First-principles data

Th2Zn17 [R-3m] by DFT-r2SCAN -> lightness (L*) 86, a* value -2, CIE 1976 b* coordinate 1, colour coordinate C* (CIELAB) 2
La<sub>2</sub>Co<sub>3</sub> [Cmce] by DFT-r2SCAN -> lightness (L*) 81, a* value -1, CIE 1976 b* coordinate 1, colour coordinate C* (CIELAB) 1
Fr<sub>2</sub>Hg<sub>2</sub>F<sub>7</sub> [C2/m] by DFT-r2SCAN -> lightness (L*) 31, a* value 5, CIE 1976 b* coordinate -2, colour coordinate C* (CIELAB) 5
Mg2TiRh3 [P4/mmm] by DFT-r2SCAN -> lightness (L*) 75, a* value 2, CIE 1976 b* coordinate 0.00, colour coordinate C* (CIELAB) 2